DFT results

Crystal & Symmetry & Case & Functional & Remark & Result \\
\hline
Li3Al2 & R-3m & on the lattice of Li3In2 & PBEsol & - & density of states within about 0.2 eV of the Fermi energy 0.222 states/eV per atom; directionally averaged bare plasma frequency 4.767 eV; in-plane Drude plasma frequency 4.867 eV; ħω_p,c 4.560 eV; bulk resistivity × MFP, directional mean 18.52 10⁻¹⁶ Ω m²; (ρλ)_ab 17.54 10⁻¹⁶ Ω m² \\
B2 YAu & Pm-3m & - & r2SCAN & - & density of states within about 0.2 eV of the Fermi energy 0.526 states/eV per atom; avg. Fermi velocity vF 6.905 10⁵ m/s; Hill shear modulus 32.53 GPa; VRH Young's modulus 87.59 GPa; single-crystal elastic constant C11 134.2 GPa; single-crystal elastic constant C12 75.39 GPa \\
CaZn2Sb2 & P-3m1 & -1.5% biaxial strain in the (0001) plane & LDA & - & density of states within about 0.2 eV of the Fermi energy 0.021 states/eV per atom; E_strain 3.668 meV per atom; direction-averaged in-plane stress σip (positive for tension) -1.725 GPa \\
hexagonal close-packed zinc metal & - & +2.4% biaxial strain in the (0001) plane & PBEsol & doubtful: the average over energy may be far from the value at the Fermi level itself, and can even change the other way & density of states within about 0.2 eV of the Fermi energy 0.237 states/eV per atom \\
YAuSn & P63mc & - & PBEsol+SOC & - & density of states within about 0.2 eV of the Fermi energy 0.147 states/eV per atom \\
CSi3 & P3m1 & - & revTPSS & - & density of states within about 0.2 eV of the Fermi energy 0.243 states/eV per atom; avg. Fermi velocity vF 5.727 10⁵ m/s \\
beta1-trinickel silicide & - & at 6 GPa & AM05 & doubtful & density of states within about 0.2 eV of the Fermi energy 0.438 states/eV per atom \\
CaF2-type PtGa2 & - & on the lattice of AuGa2 & PBE & - & density of states within about 0.2 eV of the Fermi energy 0.469 states/eV per atom; avg. Fermi velocity vF 8.497 10⁵ m/s \\